Calculated properties

Cd2Hg2SeTe3 in P-4m2 / vdW-DF2 / C33 36.53 GPa / C44 14.50 GPa / Poisson's ratio νH in the Hill approximation 0.347
MoRhPt in I4mm, #107, (1 1 0) face, slab thickness = 9.7 Å / MACE-MPA-0 (machine-learned potential) / γ_surf 2.57 J m-2
TiTaCo₂Al₄ in Pmm2, #25, Nb replacing Ta (Nb_Ta), 1 out of 4 / r²SCAN+rVV10 / energy of substitution -0.23 eV
ordered Cd₀.₇₅Zn₀.₂₅S₀.₅Se₀.₅ in Amm2, #38, (0 1 0) face, slab thickness = 15.8 Å / PBEsol / valence band maximum below the vacuum level 4.97 eV
HfMn₂Ga₅ in C2/m, #12, Ta replacing Hf (Ta_Hf), 1 out of 4 / r2SCAN / unit cell dimension a 5.538 Å / length of lattice vector b 5.535 Å / c lattice constant 8.336 Å / average nearest-neighbor distance at the 12-coordinate dopant site 2.844 Å / atomic volume change ΔΩ/Ω0 -1.003 %
CaCo₂Sn₂ in I4/mmm, #139, (1 0 1) face, slab thickness = 3.9 Å / r2SCAN / average nearest-neighbor distance 2.595 Å / z_max − z_min of the slab's atomic positions 3.372 Å / minimum nearest-neighbour distance 2.453 Å
Pt₅Ag in P4/mmm, #123, (1 1 0) face, slab thickness = 9.8 Å / PET-MAD-S 1.6 (machine-learned potential) / γ_surf 1.79 J m-2
Hf₂ZrNi in P4/mmm, #123 / r²SCAN+SOC / electronic DOS in a window of about ±0.4 eV centered on the Fermi energy 0.930 states/eV per atom